Calculations on Bi5Pb in P-62m (under 6 GPa pressure) with GGA-PBEsol yield a volume change of -8.196 %.
With GGA-PBEsol, we obtain for hexagonal CuSe (under 9 GPa pressure) a volume change of -8.908 %.
With GGA-PBEsol, we obtain for Co9Ta2Ti in P4/mmm (under 2.5 GPa pressure) a volume change of -0.929 %.
With GGA-PBE, we obtain for Br4Cd3F2 in I4/mmm (under 4.5 GPa pressure) a volume change of -11.94 %.
With r²SCAN, we obtain for B82 InNi2 (under 4 GPa pressure) a volume change of -2.382 %.
Calculations on Al2BaO6Sn in P4/mmm (under 12 GPa pressure) with GGA-PBEsol yield a volume change of -5.826 %.
Calculations on rhombohedral AlLaO3 in R-3c (under 12 GPa pressure) with GGA-PBEsol yield a volume change of -5.292 %.
Calculations on TiTa2Nb2Ru5 in P4/mmm (at 5 GPa) with r²SCAN yield a volume change of -1.968 %.